DFT results

With rVV10, we obtain for monoclinic Sr2TeBr2 (#12) a cell volume per atom of 37 Å³/atom.
With rSCAN, we obtain for orthorhombic Hf2TaSi6 (#21) a formation energy of -0.5 eV/atom.
With r2SCAN, we obtain for tetragonal Be2PAt (#122) a cell volume per atom of 21 Å³/atom.
Calculations on Sr2TaNO3 (Cmcm) (-3.6% biaxial strain in the (010) plane, other dimensions held) with HSE03 yield a calculated VBM–CBM gap of 1.7 eV.
Calculations on trigonal Ga3AlN4 (#156) (-2.4% biaxial strain in the (0001) plane) with vdW-DF3-opt2 yield a ΔE vs. the undeformed cell of 18.45 meV per atom and a mean in-plane stress (negative in compression) of -11.18 GPa.
Calculations on Mg2PtAg (P4/mmm) with r2SCAN yield a cell volume per atom of 17 Å³/atom.
With HSE06, we obtain for Mn2FeGe3 (Cmmm) a net magnetic moment μ of 1.6 μB per atom.
Calculations on monoclinic KRbAuBr3F (#6) with SevenNet-l3i5 (machine-learned potential) yield a formation energy of -1.4 eV/atom.
With PBEsol, we obtain for tetragonal Sr5CaMg2Ag4 (#139) (on the lattice of BaSr5Mg2Ag4) a lowest ω_opt(Γ) (< 0 if imaginary) of 34.68 cm⁻¹.
With PET-MAD-S 1.6 (machine-learned potential), we obtain for rhombohedral Hg3BeSe2Te2 (#160) a cell volume per atom of 29 Å³/atom.
Calculations on trigonal HgCdSTe (#156) with PBEsol yield a cell volume per atom of 30 Å³/atom.
With AM05, we obtain for half-Heusler VRuSb a cell volume per atom of 18 Å³/atom.
With rVV10, we obtain for rhombohedral TiSn2Se6 (#148) a density of states N(E) averaged over approximately EF ± 0.2 eV of 0.521 states/eV per atom, a polycrystalline shear modulus in the Voigt-Reuss-Hill approximation of 11.84 GPa, a Young's modulus (Voigt–Reuss–Hill average) of 32.21 GPa, a second-order elastic constant C11 of 84.82 GPa, a second-order elastic constant C12 of 31.14 GPa and a second-order elastic constant C13 of 26.23 GPa.
Calculations on tetragonal MgZn4 (#87) (on the lattice of MgAl4) with r2SCAN yield a calculated VBM–CBM gap of 0.0 eV.
With r2SCAN, we obtain for tetragonal Pd5Ge2Si3 (#123) (on the lattice of Ru5Ge2Si3) a density of states N(E) averaged over approximately EF ± 0.2 eV of 0.283 states/eV per atom.
With rVV10, we obtain for monoclinic Pt2InF8 (#12) a density of states N(E) averaged over approximately EF ± 0.4 eV of 0.272 states/eV per atom.